DFT results

According to optB88-vdW//r²SCAN+rVV10, the reaction RuO4 → RuO3* + O* at a full inhibitor layer of isopropanol (bound by iPrOH → C3H7O* + ½ H2; 5.0 per nm²) on bare TiN(100) surface (1.78 nm² supercell) (remark: not checked against measurements; from a constrained structure, not a true saddle; its electronic state is in doubt; other bonds change too) has a transition-state energy (relative to the separated reactants) of -3.43 eV, an activation barrier (from the adsorbed state) of 0.70 eV and a shift of the transition-state energy by the inhibitor (inhibited less uninhibited surface, each at its best site) of 2.63 eV. At the rev-vdW-DF2//r²SCAN+rVV10 level, the reaction Hf(NMe2)4 → C8H23HfN4* + H* (by C-H scission; Hf(NMe2)4 = tetrakis(dimethylamido)hafnium) at a full inhibitor layer of ethanol (bound by EtOH → C2H5O* + ½ H2; 6.7 per nm²), less one molecule per cell, on bare W(110) (1.48 nm² cell) (remark: not checked against measurements; the reference layer relaxed to a lower form) shows a transition-state energy (relative to the separated reactants) of 0.90 eV, a shift of the transition-state energy by the inhibitor (inhibited less uninhibited surface, each at its best site) of 3.94 eV and a reaction energy (from the separated reactants to the adsorbed products) of 0.84 eV. At the rev-vdW-DF2//r²SCAN+rVV10 level, the reaction O-[C3H9Si]* + MoO2Br2 → O-MoO2Br* + [C3H9Si]Br at a full inhibitor layer of (dimethylamino)trimethylsilane (bound by SiMe3(NMe2) + H* → SiC3H9* + C2H7N; 2.8 per nm²), less one molecule per cell, on amorphous SiO2 with 4.1 OH per nm² (1.45 nm² cell) (remark: not checked against measurements; one patch of a glass that a learned potential made; the slab has a lower form) shows a transition-state energy (relative to the separated reactants) of 1.28 eV, an activation barrier (from the adsorbed state) of 1.76 eV, a reaction energy (from the separated reactants to the adsorbed products) of -0.02 eV and a reaction energy (from the separated reactants to the separated products) of 0.47 eV. According to r²SCAN+rVV10, the reaction Hf(NMe2)4 → Hf(NMe2)3* + NMe2* (Hf(NMe2)4 = tetrakis(dimethylamido)hafnium) at a full inhibitor layer of 1,2,4-triazole (bound by triazole → C2H3N3*; 3.8 per nm²) on clean (0001) surface of ruthenium (1.57 nm² supercell) (remark: not checked against measurements; an unconfirmed saddle; the inhibitors move aside, over an unknown barrier) has a transition-state energy (relative to the separated reactants) of 0.11 eV, an activation barrier (from the adsorbed state) of 1.05 eV and a shift of the transition-state energy by the inhibitor (inhibited less uninhibited surface, each at its best site) of 3.30 eV. According to r²SCAN+rVV10, the reaction O-H* + Hf(NMe2)4 → O-Hf(NMe2)3* + HNMe2 (Hf(NMe2)4 = tetrakis(dimethylamido)hafnium) at a full inhibitor layer of benzenethiol (bound by PhSH + OH* → C6H5S* + H2O; 4.2 per nm²), less one molecule per cell, on a-HfO2 with an OH site density of 6.7 sites/nm² (1.19 nm² supercell) (remark: not checked against measurements; a surface atom is drawn up, over an unknown barrier; from a constrained structure, not a true saddle; one patch of a glass that a learned potential made) has a transition-state energy (relative to the separated reactants) of 0.63 eV, an activation barrier (from the adsorbed state) of 1.52 eV and a shift of the transition-state energy by the inhibitor (inhibited less uninhibited surface, each at its best site) of 2.69 eV. At the optB88-vdW//r²SCAN+rVV10 level, the reaction N-H* + Ru(tmm)(CO)3 → N-Ru(CO)3(tmm·H)* (Ru(tmm)(CO)3 = tricarbonyl(trimethylenemethane)ruthenium) at a full inhibitor layer of acetic acid (bound by AcOH + NH2* → C2H3O2* + NH3; 4.3 per nm²), less one molecule per cell, on amorphous Si3N4 with surface densities of 4.3 NH2 and 4.3 NH per nm² (1.16 nm² supercell) (remark: not checked against measurements; from a constrained structure, not a true saddle; its edge-sharing tetrahedra may be unusually reactive; one patch of a glass that a learned potential made; the slab has a lower form; the true top may be higher) shows a transition-state energy (relative to the separated reactants) of 0.57 eV, an activation barrier (from the adsorbed state) of 1.40 eV and a shift of the transition-state energy by the inhibitor (inhibited less uninhibited surface, each at its best site) of 0.44 eV. According to r²SCAN+rVV10, the reaction [C5H7O2]* + AlMe2(OiPr) → Me* + [C5H7O2]AlMe(OiPr)* (AlMe2(OiPr) = isopropoxodimethylaluminium) at a full inhibitor layer of acetylacetone (enol) (bound by Hacac → C5H7O2* + ½ H2; 2.7 per nm²) on bare Cu(111) (1.48 nm² cell) (remark: not checked against measurements; from a constrained structure, not a true saddle) has a transition-state energy (relative to the separated reactants) of -1.11 eV and an activation barrier (from the adsorbed state) of 0.14 eV. According to HSE06-D3(BJ)//r²SCAN+rVV10, the reaction O-H* + HfI4 → O-HfI3* + HI on a-Al2O3 with an OH site density of 7.2 sites/nm² (1.11 nm² supercell) (remark: r2SCAN+rVV10 missed its lab check on barriers; a higher saddle may lie on the way; a lower path may exist; one patch of a glass that a learned potential made; other bonds change too; the slab has a lower form) has a transition-state energy (relative to the separated reactants) of -1.80 eV. According to r²SCAN+rVV10, the reaction Hf(NMe2)4 → Hf(NMe2)3* + NMe2* (Hf(NMe2)4 = tetrakis(dimethylamido)hafnium) at a full inhibitor layer of acetic acid (bound by AcOH → C2H3O* + O* + ½ H2; 3.9 per nm²) on clean (110) surface of molybdenum (1.54 nm² supercell) (remark: not checked against measurements; an unconfirmed saddle) has a transition-state energy (relative to the separated reactants) of -0.34 eV, an activation barrier (from the adsorbed state) of 0.60 eV and a shift of the transition-state energy by the inhibitor (inhibited less uninhibited surface, each at its best site) of 2.86 eV.